First-principles data

Within LDA, hcp iron (#194) (-0.75% (11-20) biaxial strain) is found to have a lowest zone-centre optic mode frequency (negative when imaginary) of 258.9 cm⁻¹. Within PBEsol, In6PAs5 (P-4m2) is found to have a lowest zone-centre optic mode frequency (negative when imaginary) of 38.31 cm⁻¹, a directionally averaged lattice thermal conductivity κ_L at 300 K of 19.48 W/mK, a lattice contribution to the thermal conductivity normal to the c axis at 300 K of 21.10 W/mK and a lattice thermal conductivity (κ_xx + κ_yy + κ_zz)/3 at 300 K with one isotope per element of 19.51 W/mK. In5N2P3 (R3m) was studied in PET-MAD-S 1.6+D3(BJ) (machine-learned potential), where its lowest zone-centre optic mode frequency (negative when imaginary) equals 37.56 cm⁻¹. Within BLYP+D3(BJ), tetragonal Na2CsNbO4 (#121) (-2% (001) biaxial strain) is found to have a lowest zone-centre optic mode frequency (negative when imaginary) of 92.22 cm⁻¹, a mean electronic dielectric constant ε_∞ of 2.989, a n_∞ (orientational average) of 1.729 and a refractive index difference n_e − n_o of 0.011. Within PBEsol, TaPd2Ni (P4/mmm) (-1.2% biaxial strain in the (001) plane) is found to have a lowest zone-centre optic mode frequency (negative when imaginary) of 114.1 cm⁻¹. monoclinic Li2SrI4 (#12) was studied in LC-ωPBE, where its lowest zone-centre optic mode frequency (negative when imaginary) equals 30.50 cm⁻¹. monoclinic BeCuGaS3 (#8) was studied in PBEsol, where its lowest zone-centre optic mode frequency (negative when imaginary) equals 88.11 cm⁻¹, its mean electronic dielectric constant ε_∞ equals 7.363 and its n_∞ (orientational average) equals 2.713. Within MACE-MPA-0 (machine-learned potential), Pt2Mo-type VNi2 (#71) (+1.6% (010) biaxial strain) is found to have a lowest zone-centre optic mode frequency (negative when imaginary) of 146.2 cm⁻¹. LuSbSe (I4/mmm) was studied in PBEsol, where its lowest zone-centre optic mode frequency (negative when imaginary) equals 45.16 cm⁻¹. Within HSE06, PbTe (P63/mmc) (-0.8% uniaxial strain along [11-20]) is found to have a lowest zone-centre optic mode frequency (negative when imaginary) of -29.62 cm⁻¹. rhombohedral Ga2Al3P2Sb3 (#160) was studied in PBEsol, where its lowest zone-centre optic mode frequency (negative when imaginary) equals 34.97 cm⁻¹. chalcopyrite cadmium germanium phosphide (#122) (ε_[001] = -1.5%, uniaxial) was studied in PBEsol, where its lowest zone-centre optic mode frequency (negative when imaginary) equals 59.33 cm⁻¹. HgInPTe (R3m) (+3% biaxial strain in the (10-10) plane) was studied in r2SCAN, where its lowest zone-centre optic mode frequency (negative when imaginary) equals 31.87 cm⁻¹. cubic MgScCu2 (#225) (+2% (111) biaxial strain) was studied in SevenNet-l3i5 (machine-learned potential), where its lowest zone-centre optic mode frequency (negative when imaginary) equals 103.5 cm⁻¹. Within r2SCAN+D3(BJ), rhombohedral Sr2AuO2Br (#166) is found to have a lowest zone-centre optic mode frequency (negative when imaginary) of 54.56 cm⁻¹, a mean electronic dielectric constant ε_∞ of 3.697, a n_∞ (orientational average) of 1.923 and a refractive index difference n_e − n_o of -0.002. rhombohedral PtZnF6 (#148) (lattice fixed to that of PtHgF6) was studied in r2SCAN, where its lowest zone-centre optic mode frequency (negative when imaginary) equals 91.47 cm⁻¹, its mean electronic dielectric constant ε_∞ equals 2.881 and its n_∞ (orientational average) equals 1.697. trigonal SnGe6C (#156) (ε_[0001] = +2.25%, uniaxial) was studied in PBEsol, where its lowest zone-centre optic mode frequency (negative when imaginary) equals 40.82 cm⁻¹. trigonal Pd2In3 (#164) (ε_[11-20] = +1%, uniaxial) was studied in r2SCAN, where its lowest zone-centre optic mode frequency (negative when imaginary) equals 89.33 cm⁻¹. TaVSi2As2 (P4mm) was studied in HSE06, where its lowest zone-centre optic mode frequency (negative when imaginary) equals 106.4 cm⁻¹. Within SevenNet-0 (machine-learned potential), NbRh2 (Cmcm) (on the lattice of WRh2) is found to have a lowest zone-centre optic mode frequency (negative when imaginary) of 77.71 cm⁻¹. Ti3Nb2Zn (Cmmm) was studied in MACE-MPA-0 (machine-learned potential) (remark: doubtful: it relaxed to a cell whose proportions differ from the given one's by over 8%), where its lowest zone-centre optic mode frequency (negative when imaginary) equals 71.97 cm⁻¹. Within PBEsol, monoclinic aluminium selenide (#9) (+1% (001) biaxial strain) is found to have a lowest zone-centre optic mode frequency (negative when imaginary) of 47.00 cm⁻¹, a mean electronic dielectric constant ε_∞ of 6.231 and a n_∞ (orientational average) of 2.496. Within PBEsol, HfTiNbAu (P4mm) is found to have a lowest zone-centre optic mode frequency (negative when imaginary) of 101.8 cm⁻¹, a 300 K lattice-scattering resistivity in the basal plane of 24.02 μΩ·cm, a phonon-limited resistivity along the c axis at 300 K of 34.41 μΩ·cm, an e-ph coupling constant of 0.598 and an electronic mean free path at T = 300 K of 3.429 nm. Within SevenNet-0 (machine-learned potential), TiNb6In (Pm-3) is found to have a lowest zone-centre optic mode frequency (negative when imaginary) of 103.5 cm⁻¹.